Computed values

Compound  Symmetry  Theory  Magnetic moment [Bohr magnetons per atom]
K3SbSe4  Cmc2_1  r²SCAN+rVV10  0.00
Ti4N5  P-1  r2SCAN  0.00
BaRh2P2  I4/mmm  r2SCAN  0.00
Ca2RhSi3  P6/mmm  r2SCAN  0.00